α-cristobalite SiO<sub>2</sub>(101) with a single-silanol density of 4.9 nm⁻², reaction O-H* + BF3 → O-BF2* + HF (first ligand exchange), cell area 1.63 nm²; r2SCAN+rVV10 (remark: this method missed its lab check on barriers); barrier height ΔE‡ referenced to the adsorbed reactant state: 0.60 eV; TS energy relative to isolated reactants: -0.09 eV; back-reaction barrier from the surface-bound products: 0.54 eV; overall energy barrier including desorption (largest rise from any state to a subsequent one): 0.68 eV